* Rb11Ni4Te3O19 (space group P1): r2SCAN+U volume per atom 16.5 Å³/atom
* LiLu2TaO6 (space group R3): r2SCANh volume per atom 12.6 Å³/atom
* ScCo3C (space group Pm-3m), without spin polarization: r2SCAN volume per atom 10.8 Å³/atom
* FeCo3CuAl3 (space group R-3m): r2SCAN volume per atom 11.8 Å³/atom
* Li2SiP2 (space group I-42d): r2SCAN volume per atom 17.6 Å³/atom
* BaCoSi2O6 (space group P-42_1m): r2SCAN+U volume per atom 14.2 Å³/atom
* KAgC2 (space group P4/mmm): r2SCAN volume per atom 23.9 Å³/atom
* BaSb2O4 (space group C2/c): r2SCAN+rVV10 volume per atom 17.5 Å³/atom
* filled skutterudite BaRu4Sb12: r2SCAN volume per atom 24.3 Å³/atom
* Ba2ZrSnO6 (space group P4/mmm): HSEsol volume per atom 14.0 Å³/atom
* K3YIr2O9 (space group P-3m1): HSE06 volume per atom 13.1 Å³/atom
* Ti2Be2CN2 (space group R-3m): r2SCAN+rVV10 volume per atom 8.3 Å³/atom
* Fe2ZnGaAl4 (space group Cmmm): r2SCAN volume per atom 15.4 Å³/atom
* MgSiAs2 (space group Pna21): r2SCAN volume per atom 23.5 Å³/atom
* GdYSeS (space group R3m): r2SCAN volume per atom 22.9 Å³/atom
* Eu(N3)F (space group P4/nmm): r2SCAN volume per atom 13.8 Å³/atom
* Cs3NbTe4 (space group P-42_1c): r2SCAN volume per atom 49.6 Å³/atom
* CsNbCl3 (space group P-6m2): r2SCAN+rVV10 volume per atom 27.2 Å³/atom
* LaPdCu (space group Pnma): r2SCAN volume per atom 20.9 Å³/atom
* ZnScGaO4 (space group R3m): r2SCAN+rVV10 volume per atom 11.2 Å³/atom
* Li7Mg3Si2 (space group P-3m1): HSE06 volume per atom 17.1 Å³/atom
* Li2TcBr6 (space group P312): r2SCAN+rVV10 volume per atom 24.9 Å³/atom
* Rb2PtAu2 (space group Immm): r2SCAN volume per atom 27.7 Å³/atom
* In2TeSe2 (space group P6_1): r2SCAN+rVV10 volume per atom 31.7 Å³/atom